Calculated properties

Formula & Symmetry & Functional & Result \\
\hline
NaSr2(SO4)2(OH) & P3121 & HSE06 & calculated direct gap E$_g$^dir 6.67 eV \\
SnRu$_4$Ta$_2$Ge & P$\bar{3}$m1 & r2SCAN & ΔH$_f$ -0.14 eV atom⁻¹ \\